Task: estimate the PBE0-D3(BJ)//ωB97X-D3(BJ) result for PH2⁺ formation from gas-phase P(O)H2 (e⁻ + P(O)H2 → PH2⁺ + O + 2e⁻) (remark: not checked against measurements).
Answer: thermochemical reaction threshold ΔE(0 K) 14.59 eV

Q: What does PBE0-D3(BJ)//ωB97X-D3(BJ) give for the gas-phase ion-pair formation e⁻ + Ta(NtBu)Cl3 → TaCl3⁻ + NtBu⁺ (rearranged) + e⁻ (remark: not checked against measurements; the double hybrid and the other functionals disagree; a ground state's spin is unsure)?
A: The thermochemical reaction threshold ΔE(0 K) is 10.68 eV.

Task: estimate the ωB97M-V//ωB97X-D3(BJ) result for the gas-phase ion-pair formation e⁻ + C2HF3 → CHF=CF⁺ + F⁻ + e⁻ (parent molecule: trifluoroethylene) (remark: not checked against measurements; a ground state's spin is unsure).
Answer: thermochemical reaction threshold ΔE(0 K) 11.83 eV

Q: What does B2GP-PLYP-D3(BJ)//ωB97X-D3(BJ) give for the gas-phase dissociative ionization e⁻ + Ir(EtCp)(C2H4) → Ir(EtCp) + C2H4⁺ + 2 e⁻ (remark: not checked against measurements)?
A: The thermochemical reaction threshold ΔE(0 K) is 13.49 eV.

Task: estimate the PBE0-D3(BJ)//ωB97X-D3(BJ) result for the gas-phase dissociative ionization e⁻ + TaCl3(OEt) → TaCl3 + OEt⁺ (rearranged) + 2 e⁻ (remark: not checked against measurements; a ground state's spin is unsure).
Answer: thermochemical reaction threshold ΔE(0 K) 10.85 eV

Task: estimate the r2SCAN-D4//ωB97X-D3(BJ) result for the gas-phase dissociative electron attachment e⁻ + NiPr → (CH3)2CN + H⁻ (parent molecule: isopropylnitrene) (remark: not checked against measurements).
Answer: thermochemical reaction threshold ΔE(0 K) 0.49 eV

Q: What does r2SCAN-D4//ωB97X-D3(BJ) give for the gas-phase dissociative ionization e⁻ + Co(allyl)(CO)2 → Co(allyl)(CO) + CO⁺ + 2 e⁻ (remark: not checked against measurements; the double hybrid and the other functionals disagree)?
A: The thermochemical reaction threshold ΔE(0 K) is 15.98 eV.

Task: estimate the ωB97M-V//ωB97X-D3(BJ) result for the gas-phase dissociative ionization e⁻ + TiMeF → TiF⁺ + CH3 + 2 e⁻ (remark: not checked against measurements).
Answer: thermochemical reaction threshold ΔE(0 K) 9.58 eV

Q: What does ωB97M-V//ωB97X-D3(BJ) give for the gas-phase ion-pair formation e⁻ + TiCl4(NMe3) → TiCl4⁻ + NMe3⁺ + e⁻ (remark: not checked against measurements)?
A: The thermochemical reaction threshold ΔE(0 K) is 5.34 eV.

Q: What does r2SCAN-D4//ωB97X-D3(BJ) give for the gas-phase dissociative electron attachment e⁻ + Hacac → acac⁻ + H (parent molecule: acetylacetone (enol), acac: the neutral radical of the acetylacetonato ligand) (remark: not checked against measurements)?
A: The thermochemical reaction threshold ΔE(0 K) is 1.26 eV.

Task: estimate the ωB97M-V//ωB97X-D3(BJ) result for the gas-phase dissociative electron attachment e⁻ + MoCl4(NCMe)2 → MoCl4(NCMe)⁻ + MeCN (NCMe: acetonitrile) (remark: not checked against measurements).
Answer: thermochemical reaction threshold ΔE(0 K) -2.07 eV

Q: What does r2SCAN-D4//ωB97X-D3(BJ) give for the electron-induced dipolar dissociation of gaseous TaCl2(NH2) into Cl⁻ and TaCl(NH2)⁺ (remark: not checked against measurements; a ground state's spin is unsure)?
A: The thermochemical reaction threshold ΔE(0 K) is 8.49 eV.